First-principles data

intermetallic YLu2Sc3Pd6 (space group Immm, #71) by DFT-PBEsol => mean Lu–neighbor distance (8 nearest neighbors) 2.881 Å
LaLuW2O8 (space group C2) by DFT (r2SCAN) => mean Lu–neighbor distance (8 nearest neighbors) 2.346 Å, mean La–neighbor distance (8 nearest neighbors) 2.483 Å